Calculated properties

| crystal | symmetry | system | method | remark | result |
|---|---|---|---|---|---|
| monoclinic SrCa4O5 | C2/m, #12 | p-type carriers | r2SCAN+SOC | - | S at carrier concentration 1e+18 cm⁻³ and T = 600 K 761 μV K⁻¹; S at carrier concentration 1e+19 cm⁻³ and T = 600 K 563 μV K⁻¹; S at carrier concentration 1e+20 cm⁻³ and T = 600 K 366 μV K⁻¹; S at carrier concentration 1e+21 cm⁻³ and T = 600 K 183 μV K⁻¹ |
| tetragonal Cd4ZnO5 | I4, #79 | electrons as charge carriers | HSE06+SOC | - | S at carrier concentration 1e+18 cm⁻³ and T = 600 K -361 μV K⁻¹; S at carrier concentration 1e+19 cm⁻³ and T = 600 K -176 μV K⁻¹; S at carrier concentration 1e+20 cm⁻³ and T = 600 K -53 μV K⁻¹ |
| Ba2Bi2S5 | C2/m | electrons | r2SCAN+SOC | The undoped crystal's own electrons and holes change the coefficient by 10 μV/K or more up to 10¹⁸ per cm³ at 900 K, and the second set's often at heavier doping and lower temperature too. Those values hang on the gap, and on giving electrons and holes the same relaxation time. r2SCAN usually makes a gap too narrow. HSE06 gives these bands a gap of 1.28 eV | S at carrier concentration 1e+18 cm⁻³ and T = 600 K -605 μV K⁻¹; S at carrier concentration 1e+19 cm⁻³ and T = 600 K -409 μV K⁻¹; S at carrier concentration 1e+20 cm⁻³ and T = 600 K -230 μV K⁻¹; S at carrier concentration 1e+21 cm⁻³ and T = 600 K -89 μV K⁻¹ |
| cristobalite-like GeSe2 | I-42d, #122 | electrons as charge carriers | r2SCAN+SOC | - | S at carrier concentration 1e+18 cm⁻³ and T = 600 K -594 μV K⁻¹; S at carrier concentration 1e+19 cm⁻³ and T = 600 K -397 μV K⁻¹; S at carrier concentration 1e+20 cm⁻³ and T = 600 K -208 μV K⁻¹; S at carrier concentration 1e+21 cm⁻³ and T = 600 K -86 μV K⁻¹ |
| monoclinic BaGa4O7 | C2/c, #15 | p-type carriers | HSE06+SOC | - | S at carrier concentration 1e+18 cm⁻³ and T = 600 K 716 μV K⁻¹; S at carrier concentration 1e+19 cm⁻³ and T = 600 K 518 μV K⁻¹; S at carrier concentration 1e+20 cm⁻³ and T = 600 K 318 μV K⁻¹; S at carrier concentration 1e+21 cm⁻³ and T = 600 K 105 μV K⁻¹ |
| tetragonal Y2Ti2O5Se2 | I4/mmm, #139 | electrons as charge carriers | r2SCAN+SOC | The undoped crystal's own electrons and holes change the coefficient by 10 μV/K or more up to 10¹⁹ per cm³ at 600 K and up to 10²⁰ at 900 K, and the second set's often at heavier doping and lower temperature too. Those values hang on the gap, and on giving electrons and holes the same relaxation time. r2SCAN usually makes a gap too narrow. HSE06 gives these bands a gap of 1.13 eV | S at carrier concentration 1e+18 cm⁻³ and T = 600 K -127 μV K⁻¹; S at carrier concentration 1e+19 cm⁻³ and T = 600 K -380 μV K⁻¹; S at carrier concentration 1e+20 cm⁻³ and T = 600 K -235 μV K⁻¹; S at carrier concentration 1e+21 cm⁻³ and T = 600 K -61 μV K⁻¹ |
| triclinic Na4TiO4 | P-1, #2 | electrons as charge carriers | HSE06+SOC | - | S at carrier concentration 1e+18 cm⁻³ and T = 600 K -518 μV K⁻¹; S at carrier concentration 1e+19 cm⁻³ and T = 600 K -322 μV K⁻¹; S at carrier concentration 1e+20 cm⁻³ and T = 600 K -143 μV K⁻¹ |
| AgRhS2 | P21/m | electrons | HSE06+SOC | - | S at carrier concentration 1e+18 cm⁻³ and T = 600 K -600 μV K⁻¹; S at carrier concentration 1e+19 cm⁻³ and T = 600 K -402 μV K⁻¹; S at carrier concentration 1e+20 cm⁻³ and T = 600 K -212 μV K⁻¹; S at carrier concentration 1e+21 cm⁻³ and T = 600 K -74 μV K⁻¹ |
| trigonal BaBi2O6 | P-31m, #162 | electrons as charge carriers | r2SCAN+SOC | - | S at carrier concentration 1e+18 cm⁻³ and T = 600 K -493 μV K⁻¹; S at carrier concentration 1e+19 cm⁻³ and T = 600 K -298 μV K⁻¹; S at carrier concentration 1e+20 cm⁻³ and T = 600 K -126 μV K⁻¹ |
| orthorhombic MgScRhO4 | Imma, #74 | p-type carriers | r2SCAN+SOC | - | S at carrier concentration 1e+18 cm⁻³ and T = 600 K 678 μV K⁻¹; S at carrier concentration 1e+19 cm⁻³ and T = 600 K 480 μV K⁻¹; S at carrier concentration 1e+20 cm⁻³ and T = 600 K 286 μV K⁻¹; S at carrier concentration 1e+21 cm⁻³ and T = 600 K 128 μV K⁻¹ |
| CsPt2Se3 | R-3m | electrons | HSE06+SOC | - | S at carrier concentration 1e+18 cm⁻³ and T = 600 K -583 μV K⁻¹; S at carrier concentration 1e+19 cm⁻³ and T = 600 K -385 μV K⁻¹; S at carrier concentration 1e+20 cm⁻³ and T = 600 K -198 μV K⁻¹; S at carrier concentration 1e+21 cm⁻³ and T = 600 K -57 μV K⁻¹ |
| rhombohedral ScGa(BO3)2 | R-3, #148 | electrons as charge carriers | HSE06+SOC | - | S at carrier concentration 1e+18 cm⁻³ and T = 600 K -799 μV K⁻¹; S at carrier concentration 1e+19 cm⁻³ and T = 600 K -600 μV K⁻¹; S at carrier concentration 1e+20 cm⁻³ and T = 600 K -403 μV K⁻¹; S at carrier concentration 1e+21 cm⁻³ and T = 600 K -217 μV K⁻¹ |
| rhombohedral Ag2HfTeO6 | R3, #146 | p-type carriers | HSE06+SOC | - | S at carrier concentration 1e+18 cm⁻³ and T = 600 K 830 μV K⁻¹; S at carrier concentration 1e+19 cm⁻³ and T = 600 K 632 μV K⁻¹; S at carrier concentration 1e+20 cm⁻³ and T = 600 K 434 μV K⁻¹; S at carrier concentration 1e+21 cm⁻³ and T = 600 K 235 μV K⁻¹ |
| tetragonal RbSr2Nb3O10 | P4/mmm, #123 | p-type carriers | r2SCAN+SOC | - | S at carrier concentration 1e+18 cm⁻³ and T = 600 K 806 μV K⁻¹; S at carrier concentration 1e+19 cm⁻³ and T = 600 K 608 μV K⁻¹; S at carrier concentration 1e+20 cm⁻³ and T = 600 K 409 μV K⁻¹; S at carrier concentration 1e+21 cm⁻³ and T = 600 K 210 μV K⁻¹ |
| ErSCl | Pmmn | electrons | HSE06 | - | S at carrier concentration 1e+18 cm⁻³ and T = 600 K -699 μV K⁻¹; S at carrier concentration 1e+19 cm⁻³ and T = 600 K -501 μV K⁻¹; S at carrier concentration 1e+20 cm⁻³ and T = 600 K -309 μV K⁻¹; S at carrier concentration 1e+21 cm⁻³ and T = 600 K -138 μV K⁻¹ |
| anatase TiO2 | I41/amd | holes | r2SCAN+SOC | - | S at carrier concentration 1e+18 cm⁻³ and T = 600 K 786 μV K⁻¹; S at carrier concentration 1e+19 cm⁻³ and T = 600 K 588 μV K⁻¹; S at carrier concentration 1e+20 cm⁻³ and T = 600 K 391 μV K⁻¹; S at carrier concentration 1e+21 cm⁻³ and T = 600 K 208 μV K⁻¹ |
| rhombohedral ScNb3(PO4)6 | R3, #146 | p-type carriers | r2SCAN+SOC | The holes are so heavy that they may hop rather than move in bands, which the calculation assumes | S at carrier concentration 1e+18 cm⁻³ and T = 600 K 806 μV K⁻¹; S at carrier concentration 1e+19 cm⁻³ and T = 600 K 607 μV K⁻¹; S at carrier concentration 1e+20 cm⁻³ and T = 600 K 408 μV K⁻¹; S at carrier concentration 1e+21 cm⁻³ and T = 600 K 207 μV K⁻¹ |
| InP3 | R-3m | holes | r2SCAN+SOC | The undoped crystal's own electrons and holes change the coefficient by 10 μV/K or more up to 10²¹ per cm³ at 300 K, up to 10²¹ at 600 K and up to 10²¹ at 900 K, and the second set's often at heavier doping and lower temperature too. Those values hang on the overlap, and on giving electrons and holes the same relaxation time. r2SCAN can close a real gap. HSE06 gives these bands no gap | S at carrier concentration 1e+18 cm⁻³ and T = 600 K 23 μV K⁻¹; S at carrier concentration 1e+19 cm⁻³ and T = 600 K 23 μV K⁻¹; S at carrier concentration 1e+20 cm⁻³ and T = 600 K 28 μV K⁻¹; S at carrier concentration 1e+21 cm⁻³ and T = 600 K 43 μV K⁻¹ |
| monoclinic Zn3TeSe2 | Cc, #9 | electrons as charge carriers | HSE06+SOC | - | S at carrier concentration 1e+18 cm⁻³ and T = 600 K -325 μV K⁻¹; S at carrier concentration 1e+19 cm⁻³ and T = 600 K -146 μV K⁻¹; S at carrier concentration 1e+20 cm⁻³ and T = 600 K -44 μV K⁻¹ |
| orthorhombic LaSb3O9 | Cmcm, #63 | electrons as charge carriers | r2SCAN+SOC | - | S at carrier concentration 1e+18 cm⁻³ and T = 600 K -458 μV K⁻¹; S at carrier concentration 1e+19 cm⁻³ and T = 600 K -264 μV K⁻¹; S at carrier concentration 1e+20 cm⁻³ and T = 600 K -102 μV K⁻¹ |
| LT-ZrMo2O8 | - | p-type carriers | r2SCAN+SOC | - | S at carrier concentration 1e+18 cm⁻³ and T = 600 K 780 μV K⁻¹; S at carrier concentration 1e+19 cm⁻³ and T = 600 K 582 μV K⁻¹; S at carrier concentration 1e+20 cm⁻³ and T = 600 K 383 μV K⁻¹; S at carrier concentration 1e+21 cm⁻³ and T = 600 K 188 μV K⁻¹ |
| rhombohedral CaPd(BO3)2 | R-3, #148 | electrons as charge carriers | r2SCAN+SOC | - | S at carrier concentration 1e+18 cm⁻³ and T = 600 K -828 μV K⁻¹; S at carrier concentration 1e+19 cm⁻³ and T = 600 K -630 μV K⁻¹; S at carrier concentration 1e+20 cm⁻³ and T = 600 K -432 μV K⁻¹; S at carrier concentration 1e+21 cm⁻³ and T = 600 K -233 μV K⁻¹ |
| orthorhombic BiTaO4 | Pnc2, #30 | p-type carriers | r2SCAN+SOC | - | S at carrier concentration 1e+18 cm⁻³ and T = 600 K 771 μV K⁻¹; S at carrier concentration 1e+19 cm⁻³ and T = 600 K 573 μV K⁻¹; S at carrier concentration 1e+20 cm⁻³ and T = 600 K 376 μV K⁻¹; S at carrier concentration 1e+21 cm⁻³ and T = 600 K 190 μV K⁻¹ |
| tetragonal C10H6CaN4O4 | I4_1/amd, #141 | electrons as charge carriers | HSE06+SOC | - | S at carrier concentration 1e+18 cm⁻³ and T = 600 K -750 μV K⁻¹; S at carrier concentration 1e+19 cm⁻³ and T = 600 K -552 μV K⁻¹; S at carrier concentration 1e+20 cm⁻³ and T = 600 K -353 μV K⁻¹; S at carrier concentration 1e+21 cm⁻³ and T = 600 K -152 μV K⁻¹ |
| HfTiO4 | P21212 | holes | r2SCAN+SOC | - | S at carrier concentration 1e+18 cm⁻³ and T = 600 K 816 μV K⁻¹; S at carrier concentration 1e+19 cm⁻³ and T = 600 K 618 μV K⁻¹; S at carrier concentration 1e+20 cm⁻³ and T = 600 K 421 μV K⁻¹; S at carrier concentration 1e+21 cm⁻³ and T = 600 K 235 μV K⁻¹ |
| orthorhombic CuC2N3 | Cmcm, #63 | electrons as charge carriers | r2SCAN+SOC | - | S at carrier concentration 1e+18 cm⁻³ and T = 600 K -550 μV K⁻¹; S at carrier concentration 1e+19 cm⁻³ and T = 600 K -353 μV K⁻¹; S at carrier concentration 1e+20 cm⁻³ and T = 600 K -170 μV K⁻¹; S at carrier concentration 1e+21 cm⁻³ and T = 600 K -61 μV K⁻¹ |
| alpha-ZrNI | Pmmn | holes | r2SCAN+SOC | - | S at carrier concentration 1e+18 cm⁻³ and T = 600 K 554 μV K⁻¹; S at carrier concentration 1e+19 cm⁻³ and T = 600 K 360 μV K⁻¹; S at carrier concentration 1e+20 cm⁻³ and T = 600 K 196 μV K⁻¹; S at carrier concentration 1e+21 cm⁻³ and T = 600 K 126 μV K⁻¹ |
| NASICON-type CaTi4(PO4)6 | - | p-type carriers | HSE06+SOC | The holes are so heavy that they may hop rather than move in bands, which the calculation assumes | S at carrier concentration 1e+18 cm⁻³ and T = 600 K 819 μV K⁻¹; S at carrier concentration 1e+19 cm⁻³ and T = 600 K 621 μV K⁻¹; S at carrier concentration 1e+20 cm⁻³ and T = 600 K 422 μV K⁻¹; S at carrier concentration 1e+21 cm⁻³ and T = 600 K 220 μV K⁻¹ |
| rhombohedral Sr4PdO6 | R-3c, #167 | electrons as charge carriers | HSE06+SOC | - | S at carrier concentration 1e+18 cm⁻³ and T = 600 K -799 μV K⁻¹; S at carrier concentration 1e+19 cm⁻³ and T = 600 K -600 μV K⁻¹; S at carrier concentration 1e+20 cm⁻³ and T = 600 K -402 μV K⁻¹; S at carrier concentration 1e+21 cm⁻³ and T = 600 K -205 μV K⁻¹ |
| Hf2InC MAX phase | - | electrons as charge carriers | r2SCAN+SOC | The undoped crystal's own electrons and holes change the coefficient by 10 μV/K or more up to 10²¹ per cm³ at 300 K, up to 10²¹ at 600 K and up to 10²¹ at 900 K, and the second set's often at heavier doping and lower temperature too. Those values, of which some even have their sign reversed, hang on the overlap, and on giving electrons and holes the same relaxation time. r2SCAN can close a real gap | S at carrier concentration 1e+18 cm⁻³ and T = 600 K 4 μV K⁻¹; S at carrier concentration 1e+19 cm⁻³ and T = 600 K 4 μV K⁻¹; S at carrier concentration 1e+20 cm⁻³ and T = 600 K 4 μV K⁻¹; S at carrier concentration 1e+21 cm⁻³ and T = 600 K 4 μV K⁻¹ |
| monoclinic Cu2HgSiTe2S2 | C2, #5 | electrons as charge carriers | r2SCAN+SOC | The undoped crystal's own electrons and holes change the coefficient by 10 μV/K or more up to 10¹⁸ per cm³ at 600 K and up to 10¹⁹ at 900 K, and the second set's often at heavier doping and lower temperature too. Those values hang on the gap, and on giving electrons and holes the same relaxation time. r2SCAN usually makes a gap too narrow. HSE06 gives these bands a gap of 0.96 eV | S at carrier concentration 1e+18 cm⁻³ and T = 600 K -328 μV K⁻¹; S at carrier concentration 1e+19 cm⁻³ and T = 600 K -225 μV K⁻¹; S at carrier concentration 1e+20 cm⁻³ and T = 600 K -125 μV K⁻¹ |
| orthorhombic SrBi2Ta2O9 | Aea2, #41 | p-type carriers | r2SCAN+SOC | - | S at carrier concentration 1e+18 cm⁻³ and T = 600 K 804 μV K⁻¹; S at carrier concentration 1e+19 cm⁻³ and T = 600 K 606 μV K⁻¹; S at carrier concentration 1e+20 cm⁻³ and T = 600 K 407 μV K⁻¹; S at carrier concentration 1e+21 cm⁻³ and T = 600 K 208 μV K⁻¹ |